Simulation summary

According to rev-vdW-DF2, the band of the Si-Si stretch of SiH3 bonded to Si (mixed with the motion of the slab's own bonds; 2 modes per cell) at the reacting site after the step Si2H6(g) → SiH3* + SiH3* (at an adatom and the nearest rest atom (bare Si and bare Si)) on clean Si(111)-2×2 with adatoms (computational cell 1.5 nm² in area) (remark: not checked against measurements; the product may have lower forms; less sure, as it couples to atoms that were held) has an IR intensity per cell with the field normal to the surface of 4.2 km/mol.
According to GGA-PBEsol, the band of the umbrella of SiH3 bonded to Si (2 modes per cell) at the reacting site after the step Si2H6(g) → SiH3* + SiH3* (at the two atoms of one dimer (bare Si and bare Si)) on Si0.25Ge0.75(001) slab with 2×1 reconstruction and H passivation of the remaining surface sites (computational cell 2.5 nm² in area) (remark: not checked against measurements; the product may have lower forms) has an IR intensity per cell with the field normal to the surface of 170 km/mol.
At the GGA-PBEsol level, the band of the umbrella of CH3 bonded to N (2 modes per cell) at the reacting site after the step O-H* + Mo(NtBu)2(NMe2)2 → O-Mo(NtBu)2(NMe2)* + HNMe2 on α-cristobalite SiO2(101) with 4.9 single silanols per nm² (1.6 nm² cell) (remark: not checked against measurements; the product may have lower forms; rough, from few k-points) shows a sum of the two in-plane components of the infrared intensity per cell of 4.2 km/mol.
At the r2SCAN+rVV10 level, the band of the umbrella of SiH3 bonded to Si (one mode per cell) at the reacting site after the step SiH4(g) → SiH3* + H* (at an atom of a step's edge and the lower terrace's nearest (bare Si and bare C); with very narrow terraces) on otherwise H-covered 4H-SiC(000-1) with bilayer steps (computational cell 2.6 nm² in area) (remark: not checked against measurements; the product may have lower forms) shows an IR intensity per cell with the field normal to the surface of 51 km/mol.
According to GGA-PBEsol, the band of the umbrella of CH3 bonded to Al and Si (mixed with the umbrella of CH3 bonded to Si; one mode per cell) at the reacting site after the step SiMe3(NMe2) → SiMe3* + NMe2* on bare AlN(10-10) (0.9 nm² cell) (remark: not checked against measurements; the product may have lower forms; rough, from few k-points) has a sum of the two in-plane components of the infrared intensity per cell of 82 km/mol.
At the GGA-PBEsol level, the band of the O-H stretch of hydrogen-bonded OH bonded to two Hf (the lower in wavenumber of 2 such; one mode per cell) at the reacting site after the step O-H* + Hf(OMe)4 → O-Hf(OMe)3* + MeOH on hydroxylated m-HfO2(-111) (2.3 terminal OH and 2.3 μ-OH per nm²) (computational cell 1.3 nm² in area) (remark: not checked against measurements; the product may have lower forms) shows an IR intensity per cell with the field normal to the surface of 17 km/mol.
According to rev-vdW-DF2, the band of the rock of NH2 bonded to Si (one mode per cell) at the reacting site after the step N-H* + SiMe2(NMe2)2 → N-SiMe(NMe2)2* + CH4 on β-Si3N4(0001) with surface densities of 6.0 nm⁻² for NH2 and 6.0 nm⁻² for NH (computational cell 1.5 nm² in area) (remark: not checked against measurements; the product may have lower forms) has an IR intensity per cell with the field normal to the surface of 3.2 km/mol.
According to GGA-PBEsol, the band of the rock of CH3 bonded to N (mixed with the antisymmetric N-C stretch of CH3 bonded to N; the 3rd highest in wavenumber of 4 such; 2 modes per cell) at the reacting site after the step Hf(NMe2)4 → Hf(NMe2)3* + NMe2* on bare ruthenium (0001) substrate (computational cell 1.0 nm² in area) (remark: not checked against measurements; the product may have lower forms) has an IR intensity per cell with the field normal to the surface of 0.0 km/mol.
According to GGA-PBEsol, the band of the Si-O stretch of O bonded to three Mg and Si (one mode per cell) at the reacting site after the step O-H* + SiMe3(NMe2) → O-SiMe3* + HNMe2 on hydroxylated MgO(111), with 13.1 bridging OH per nm² (computational cell 0.9 nm² in area) (remark: not checked against measurements; the product may have lower forms; rough, from few k-points) has a sum of the two in-plane components of the infrared intensity per cell of 0.0 km/mol.
At the GGA-PBEsol level, the band of the symmetric C-H stretch of CH2 bonded to C and N (2 modes per cell) at the reacting site after the step O-H* + Hf(NEtMe)4 → O-Hf(NEtMe)3* + HNEtMe on Ge(100)-(2×1), with one OH and one H on each dimer, and every OH on the same side of the row (1.3 nm² cell) (remark: not checked against measurements; the product may have lower forms) shows an IR intensity per cell with the field normal to the surface of 21 km/mol.
According to GGA-PBEsol, the band of the bend of OH bonded to two Al (the 3rd highest in wavenumber of 4 such; 2 modes per cell) at the reacting site before the step O-H* + O-MoF5* → (O)2MoF4* + HF (earlier: MoF6 binds at O-H and loses F as HF) on OH-terminated α-Al2O3(0001) with 15.3 bridging OH nm⁻² (computational cell 1.4 nm² in area) (remark: not checked against measurements; less sure, as it couples to atoms that were held; rough, from few k-points) has a sum of the two in-plane components of the infrared intensity per cell of 570 km/mol.
At the rev-vdW-DF2 level, the band of the bend of GeH bonded to three Si (mixed with the bend of GeH bonded to two Ge and Si; 2 modes per cell) on Si0.5Ge0.5(100), with OH on each dimer's Si and H on its Ge, on alternate sides of the row (1.2 nm² cell) (remark: not checked against measurements; one random arrangement of the alloy) shows an IR intensity per cell with the field normal to the surface of 1.4 km/mol.
According to GGA-PBEsol, the band of the bend of CH bonded to two C (mixed with the bend of CH bonded to two C and Cu; bend of NH bonded to C and two Cu; the 2nd highest in wavenumber of 8 such; one mode per cell) at the reacting site after the step aniline → NHPh* + H* (aniline dissociates at a bond to H) on bare copper (111) substrate (computational cell 0.9 nm² in area) (remark: not checked against measurements; the product may have lower forms) has an IR intensity per cell with the field normal to the surface of 0.8 km/mol.
According to GGA-PBEsol, the band of the rock of SiH2 bonded to two Si (mixed with the wag of H bonded to two Si; motion of the slab's own bonds; the higher in wavenumber of 2 such; one mode per cell) at the reacting site after the step Si2H6(g) → Si2H5* + H* (at the two atoms of one dimer (bare Si and bare Si)) on clean Si0.75Ge0.25(001)-2×1 (2.4 nm² cell) (remark: not checked against measurements; the product may have lower forms; rough, from few k-points) has a sum of the two in-plane components of the infrared intensity per cell of 40 km/mol.
According to GGA-PBEsol, the band of the Ga-H stretch of GaH bonded to three N (one mode per cell) at the reacting site after the step H2(g) → H* + H* (at an adatom and the nearest rest atom (bare Ga and bare Ga)) on clean GaN(0001)-2×2 with Ga adatoms (computational cell 1.0 nm² in area) (remark: not checked against measurements; the product may have lower forms) has an IR intensity per cell with the field normal to the surface of 11 km/mol.